First-principles data

With r2SCAN, we obtain for La2IrGe3 (Fmmm) a reflectance at a wavelength of 450 nm of 45 %, a reflectance at a wavelength of 550 nm of 46 %, a reflectance at a wavelength of 633 nm of 47 % and a reflectance at a wavelength of 650 nm of 47 %.